DFT results

| Compound | Symmetry | System | Method | Remark | Result |
|---|---|---|---|---|---|
| In5AlP3Sb3 | Cm | Bi substituting for Sb (next to 4 In), 1 in 9 | SCAN+rVV10 | doubtful: it includes the strain energy of another functional's geometry | substitution energy 0.4 eV |
| TiCu2Ni3 | Imm2, No. 44 | - | OFR2 | - | volume 12 Å³ per atom |
| La7In | Fm-3m, No. 225 | - | r²SCAN+SOC | - | density of states within about 0.4 eV of the Fermi level 1.379 states/eV per atom |
| LaY3Lu4O12 | Pm, No. 6 | - | MACE-MPA-0 (machine-learned potential) | - | energy of formation -3.7 eV per atom |